Computed values

H-terminated Si(001)-(2×1) apart from the reaction site, with one As atom in the nearest equivalent top-layer site not bonded to the reaction site, reaction Cl* + H* → HCl(g) (recombinative desorption) at the two atoms of one dimer (Si-Cl and Si-H), no H on As, 2.36 nm² cell; rev-vdW-DF2//r2SCAN+rVV10 (remark: r2SCAN+rVV10 missed its lab check on barriers; the saddle may be that of another motion); activation barrier 2.56 eV; ΔE‡_rev (adsorbed products) 0.07 eV; ΔE‡_overall, largest rise from any state to a subsequent one, desorption step included 2.80 eV